{"compound": "Y2IrO6", "space_group": "P21/c", "method": "r2SCAN, with faces that a learned potential relaxed and DFT didn't", "E_form of a 5 nm particle from MLFF-relaxed slabs not re-relaxed in DFT [eV atom⁻¹]": -2.365}